First-principles data

Q: What does r2SCAN+rVV10 give for GeAsTe2 in P4/mmm?
A: The density is 6.53 g/cm³, the energy above competing phases is 109 meV/atom, the cohesive energy is 2.96 eV/atom and the states at Fermi level is 0.48 per eV per atom.

Task: estimate the r2SCAN+rVV10, against HSE06's band edges result for substitutional bismuth on the sulfur site in cinnabar (HgS) in P3221.
Answer: defect's donor level, below the conduction-band bottom 1.35 eV, defect's acceptor level, above the valence-band top 1.28 eV, defect's deepest level, from the nearer band edge 0.93 eV, peak of the defect's emission 0.90 eV and defect's classical barrier to capture 0.52 eV

Task: estimate the r²SCAN result for Sr2LuBiO6 in P21/c.
Answer: formation energy -2.67 eV per atom

Q: What does r²SCAN give for a neutral oxygen vacancy defect in SrHfGeO5 in C2/c (under oxygen-rich conditions)?
A: The formation energy is 4.32 eV.

Task: estimate the LDA result for CdTi3N2 in P63/mmc.
Answer: density 6.51 g/cm³ and states at Fermi level 0.31 per eV per atom

Task: estimate the r²SCAN result for helium in an interstitial position in MgGa2GeN4 in I-42m (remark: in a cell of 16 atoms).
Answer: binding energy of one added He atom -2.00 eV and volume that one added He atom takes up 3.7 Å³

Q: What does r²SCAN give for LaRh6Ge3Si in P-6m2?
A: The magnetic moment is 0.00 μB per atom.

Task: estimate the r2SCAN+rVV10 result for Cu2Ni3Se8 in C2/m.
Answer: magnetic moment 0.00 μB per atom

Task: estimate the HSE06+D3 result for RbNdTe4 in P4/nbm (remark: 4f moments left out).
Answer: magnetic moment 0.00 μB per atom

Q: What does r²SCAN give for a (211)-oriented surface of half-Heusler LiMgBi?
A: The surface energy is 0.59 J/m².

Task: estimate the r²SCAN result for Zn2SiS4 in I-42m.
Answer: depth of the self-trapped hole's level 0.78 eV and hole self-trapping energy 0.09 eV

Task: estimate the the study of a defect (r2SCAN, against HSE06's band edges, with one trapped carrier's self-interaction removed) result for substitutional gallium on the titanium site in Zn2Ti3O8 in P63mc.
Answer: defect's formation energy in mid-gap, under the growth that favours it 0.78 eV

Q: What does r2SCAN+U, Reuss's bound at 300 K give for HfVO4 in P2/c?
A: The Reuss bulk modulus at 300 K by r2SCAN+U is 231.6 GPa.

Q: What does r²SCAN give for ThCr2Si2-type LaCo2Si2 in I4/mmm?
A: The root-mean-square Fermi velocity is 3.65 10⁵ m/s, the plasma frequency along a is 3.28 eV, the plasma frequency along b is 3.28 eV and the plasma frequency along c is 4.14 eV.

Q: What does G0W0 with spin-orbit coupling give for BaBi2O4 in C2/m?
A: The calculated band gap is 4.01 eV.

Task: estimate the r²SCAN result for Ti7MoCo16Ge8 in Fm-3m.
Answer: density 8.26 g/cm³, energy above competing phases 13 meV/atom, cohesive energy 4.97 eV/atom and states at Fermi level 0.19 per eV per atom